First-principles data

When the monolayer PtTe<sub>2</sub>/NiTe<sub>2</sub> interface is calculated with r²SCAN+rVV10 with HSE06 band edges (remark: this method failed a lab check: a barrier's change between two contacts, against spectra), the E<sub>c</sub> − E<sub>F</sub> at the interface is 0.623 eV and the E<sub>F</sub> − E<sub>v</sub> at the interface is 0.0281 eV.

We ran r²SCAN+rVV10 with HSE06 band edges on I4/mmm In(001) on top of F-43m SiGe(110) (remark: this method failed a lab check: a barrier's change between two metals on one substrate) and found that its E<sub>c</sub> − E<sub>F</sub> at the interface is 0.831 eV and its E<sub>F</sub> − E<sub>v</sub> at the interface is 0.177 eV.

When the Ru/Ge(001) metal-semiconductor junction is calculated with r²SCAN with HSE06 band edges, the E<sub>c</sub> − E<sub>F</sub> at the interface is 0.601 eV and the E<sub>F</sub> − E<sub>v</sub> at the interface is 0.0516 eV. In the lab, Ru on Ge shows a Schottky barrier for electrons of 0.38 eV (300 K, n-type, highest reported value).

We ran r²SCAN with HSE06 band edges on Li on BeTe(110) (remark: this method failed a lab check: a barrier's change between two contacts on one III–V crystal; this method failed a lab check: a barrier's change between two nitrides or other such compounds on Si or Ge) and found that its E<sub>c</sub> − E<sub>F</sub> at the interface is 0.357 eV and its E<sub>F</sub> − E<sub>v</sub> at the interface is 2.05 eV.

We ran r²SCAN+rVV10 with HSE06 band edges on ThO<sub>2</sub>(111) covered by Zr(0001) and found that its E<sub>c</sub> − E<sub>F</sub> at the interface is 1.49 eV.

When the monolayer MoTe<sub>2</sub>/Ag(111) interface is calculated with r²SCAN+rVV10 with HSE06 band edges (remark: this method failed a lab check: a barrier's change between two contacts, against spectra), the E<sub>c</sub> − E<sub>F</sub> at the interface is 0.431 eV and the E<sub>F</sub> − E<sub>v</sub> at the interface is 0.945 eV.

When I4/mmm In(101) on top of Fm-3m Be<sub>2</sub>C(111) is calculated with r²SCAN+rVV10 with HSE06 band edges (remark: this method failed a lab check: a barrier's change between two metals on one substrate), the E<sub>c</sub> − E<sub>F</sub> at the interface is 1.22 eV and the E<sub>F</sub> − E<sub>v</sub> at the interface is 0.687 eV.

We ran r²SCAN with HSE06 band edges on the Re/Si(111) metal-semiconductor junction and found that its E<sub>c</sub> − E<sub>F</sub> at the interface is 0.554 eV and its E<sub>F</sub> − E<sub>v</sub> at the interface is 0.565 eV. Experimentally, Re on Si has a Schottky barrier for electrons of 0.77 eV ((100) face, n-type Si, polycrystalline metal, I-V).

We ran r²SCAN with hybrid band edges on 4H-SiC with an a-Si<sub>0.7</sub>La<sub>0.3</sub>O<sub>1.35</sub>N<sub>0.34</sub> overlayer (remark: a learned potential made the glass; this method failed a lab check: barrier for electrons) and found that its electron injection barrier is 1.95 eV.

When Pnnm PtGe<sub>2</sub>(101) on top of Fm-3m MgO(100), coincidence cell 2 is calculated with r²SCAN+rVV10 with HSE06 band edges (remark: this method failed a lab check: a barrier's change between two metals on one substrate), the E<sub>c</sub> − E<sub>F</sub> at the interface is 3.69 eV and the E<sub>F</sub> − E<sub>v</sub> at the interface is 3.00 eV.

We ran r²SCAN+rVV10 with HSE06 band edges on R-3m PtCoO<sub>2</sub>(01-12) on top of C2/m Ga<sub>2</sub>O<sub>3</sub>(100) (remark: this method failed a lab check: a barrier's change between two metals on one substrate) and found that its E<sub>c</sub> − E<sub>F</sub> at the interface is 0.789 eV and its E<sub>F</sub> − E<sub>v</sub> at the interface is 3.38 eV.

We ran r²SCAN+rVV10 with HSE06 band edges on P6<sub>3</sub>/mmc Pt<sub>2</sub>B(0001) on top of R3c LiTaO<sub>3</sub>(11-20) (remark: this method failed a lab check: a barrier's change between two metals on one substrate) and found that its E<sub>c</sub> − E<sub>F</sub> at the interface is 1.58 eV and its E<sub>F</sub> − E<sub>v</sub> at the interface is 3.67 eV.

We ran r²SCAN+rVV10 with HSE06 band edges on Pmmn Ag<sub>3</sub>Sn(100) on top of P6<sub>3</sub>mc AlN(0001)B, coincidence cell 3 (remark: this method failed a lab check: a barrier's change between two metals on one substrate) and found that its E<sub>c</sub> − E<sub>F</sub> at the interface is 2.79 eV and its E<sub>F</sub> − E<sub>v</sub> at the interface is 2.86 eV.

When MgTiO<sub>3</sub>(10−14) covered by Cr(110) is calculated with r²SCAN+rVV10 with HSE06 band edges, the E<sub>c</sub> − E<sub>F</sub> at the interface is 0.990 eV.

When the NiGa/AlP(110) metal-semiconductor junction is calculated with r²SCAN with HSE06 band edges (remark: this method failed a lab check: a barrier's change between two contacts on one III–V crystal; this method failed a lab check: a barrier's change between two nitrides or other such compounds on Si or Ge), the E<sub>c</sub> − E<sub>F</sub> at the interface is 0.705 eV and the E<sub>F</sub> − E<sub>v</sub> at the interface is 1.55 eV.

We ran r²SCAN+rVV10 with HSE06 band edges on P6<sub>3</sub>/mmc Be(0001) on top of Fm-3m MgO(100) (remark: this method failed a lab check: a barrier's change between two metals on one substrate) and found that its E<sub>c</sub> − E<sub>F</sub> at the interface is 4.31 eV and its E<sub>F</sub> − E<sub>v</sub> at the interface is 2.38 eV.